| crystal | space group | system | theory | nuclear quadrupole coupling constant (NQCC) of gallium-69 [MHz] | Voronoi spin population of the atom [electrons] |
|---|---|---|---|---|---|
| wurtzite gallium nitride | P63mc | Sc-on-Ga substitution complexed with a Cd-on-Ga substitution, charge 0, spin 1/2, about Cs symmetry, nucleus: Ga with 4 N at 1.93 to 1.95 Å, 1.95 Å from the atom with the most spin, mean of 2 alike | PBEsol on HSE06 geometries | 10.3 | -0.001 |
| β-Ga2O3 | C2/m | F on O's site next to Ti on Ga's site, charge +1, spin 1/2, on the O site with 3 Ga at a mean 1.91 Å and the Ga site with 6 O at a mean 2.00 Å, about C1 symmetry, nucleus: Ga with 6 O at 1.93 to 2.09 Å, 3.03 Å from the atom with the most spin | r2SCAN on HSE06 geometries | 7.94 | 0.011 |